Within r²SCAN+rVV10, the perovskite compound SrTiO3 ((110) film clamped to the lattice of SrIrO3, space group Cc, pseudocubic axes a ≤ b) (remark: this method missed its lab check; the cell is polar, so this may be a frozen ferroelectric's response; its symmetry isn't settled; r2SCAN+rVV10 missed a lab check of how strain shifts anatase's soft mode; omits the quantum motion that keeps real SrTiO3 non-polar) is found to have a frequency of the soft mode polarized along b of 39 cm⁻¹ and a soft-mode share of the b-axis lattice permittivity of 0.51.
anatase TiO2 with 2 Nd for Ti and 1 O vacancy in 16 formula units (lowest arrangement found, stress-free, space group P1, the ideal anatase cell's axes a ≤ b) was studied in r²SCAN+rVV10 (remark: this method missed its lab check; the anatase cell is partly reconstructed; functionals give different space groups; the cell is polar, so this may be a frozen ferroelectric's response), where its frequency of the soft mode polarized along b equals 261 cm⁻¹, its soft-mode share of the b-axis lattice permittivity equals 0.29 and its c-axis soft-mode contribution normalized to the c-axis ionic dielectric constant equals 0.13.